Simulation summary

- Zr2SnPtS8 in C2/m: MACE-MPA-0 (machine-learned potential) (remark: doubtful: it includes the strain energy of another functional's geometry) mixing energy relative to ZrPtS4 and ZrSnS4 in the P2/m structure 5.541 meV atom⁻¹